First-principles data

- ZrSe3(001)/RuTe2(110): r2SCAN+rVV10 with HSE06 band edges valence offset (film less substrate) 0.537 eV, conduction offset (film less substrate) 0.783 eV
- YMg(100)/BaCu2O2(001) interface: r2SCAN+rVV10 shortest distance across 2.07 Å, interface dipole 1.49 eV